Simulation summary

r2SCAN meta-GGA gives an O atom (bonded to 2 In and 2 Ga; to 1 In and 2 Ga without the defect; 2.70 Å from the defect) at an O vacancy holding one H (charge -1; as H on metal; the missing O was bonded to 2 Ga and 1 Zn; nearest metals Zn at 1.5 Å, Ga at 1.7 Å, Ga at 2.1 Å, In at 3.3 Å and In at 3.8 Å) in amorphous InGaZnO4 of low density (5.24 g/cm³) (remark: such values missed their lab check; a learned potential made the glass; metals trap two of the electrons, and in HSE06 such forms are almost never as stable as charge +1) a quadrupole coupling C_Q of ¹⁷O of -2.94 MHz and a field-gradient asymmetry η of 0.49.